| compound | space group | system | theory | bond distance r_Ga–N (bond with the largest elongation, ε_tensile = 13%) [Å] | bond distance r_Ga–N (bond with the largest elongation, ε_tensile = 15%) [Å] |
|---|---|---|---|---|---|
| GaN | P63mc | wurtzite structure, in uniaxial strain normal to (0001), lateral lattice held | r²SCAN | 2.225 | 2.315 |